Simulation summary

We ran HSE on AcCsO2 [R-3m] and found that its calculated direct gap Eg^dir is 3.74 eV.